orthorhombic CsNa2H3 (Immm, orthorhombic) was studied in DFT-PBEsol, where its bulk modulus B equals 17 GPa. Within DFT-PBEsol, rhombohedral CrZrCN (R3m, rhombohedral) (remark: not the ground state) is found to have a bulk modulus B of 235 GPa. Within PET-OMat-S (machine-learned potential), tetragonal Sc3PdNi2 (P4/mmm, tetragonal) is found to have a bulk modulus B of 105 GPa. Within DFT-PBEsol, monoclinic Ca2Au2Al (C2/c, monoclinic) is found to have a bulk modulus B of 60 GPa. Within PET-MAD-S 1.6 (machine-learned potential), tetragonal Ta2NbW5 (I4/mmm, tetragonal) is found to have a bulk modulus B of 191 GPa. monoclinic Sc5SbP3Se (Cm, monoclinic) was studied in PET-OMat-S (machine-learned potential), where its bulk modulus B equals 83 GPa. Fe2Co3Pd (P3m1) was studied in EAM (force field), where its bulk modulus B equals 156 GPa. tetragonal Cs2Rb2OAt2 (I4/mmm, tetragonal) was studied in PET-MAD-S 1.6 (machine-learned potential), where its bulk modulus B equals 9 GPa. Within Stillinger-Weber (force field), monoclinic ZnHgSeTe (C2, monoclinic) is found to have a bulk modulus B of 56 GPa. hexagonal ZrCoHg (P-62m, hexagonal) was studied in DFT-PBEsol, where its bulk modulus B equals 151 GPa. Within DFT-r2SCAN, orthorhombic Sc6AlGaO2 (Fmmm, orthorhombic) is found to have a bulk modulus B of 98 GPa. orthorhombic Au3SnBiSb (Cmcm, orthorhombic) was studied in DFT-PBEsol, where its bulk modulus B equals 88 GPa.